- bond scission of adsorbed CH3C(C)C(CH2)O that gives CH3C(C)C(CH)O* and H* on ruthenium (0001): optB88-vdW//rev-vdW-DF2 (remark: not checked against measurements) reaction energy (each species adsorbed separately) 0.14 eV
- loss of one O atom from adsorbed 2,4-pentanedionate to give CH3CCHC(CH3)O(a) and O(a) on Mo(110), acac: acetylacetonate: optB88-vdW//rev-vdW-DF2 (remark: not checked against measurements) reaction energy (each species adsorbed separately) -1.69 eV